DFT results

compound  symmetry  functional  directional harmonic mean hole mass ⟨1/mh*⟩⁻¹ [m₀]  experiment
SiC  P-6m2  r2SCAN  0.531  SiC (α, P63mc): hole mass = 1 m_e (weighted average)